TlHfTeSe [P3m1]; r²SCAN; crystallographic density D_x 7.99 g cm⁻³; decomposition energy (negative if stable) 66 meV atom⁻¹; cohesion energy 4.20 eV per atom; total DOS at the Fermi energy 0.56 per eV per atom